Calculated properties

compound; case; functional; remark; s-orbital spin population in the atom's PAW sphere [electrons]; p-orbital spin population in the atom's PAW sphere [electrons]
amorphous InGaZnO4; "O atom (neighbours Ga at 1.83 Å (which has 4 O), Ga at 1.90 Å (3 O), In at 2.27 Å (6 O); 4.88 Å from the defect) at an O vacancy holding one H (charge 0; as H on metal; the missing O was bonded to 2 Ga and 1 Zn; nearest metals Ga at 1.9 Å, Zn at 2.5 Å, Ga at 2.9 Å, Ga at 3.0 Å and In at 3.6 Å)"; HSE06 on r²SCAN geometries; "a learned potential made the glass; this form is never the stable one in HSE06"; 0.003; 0.058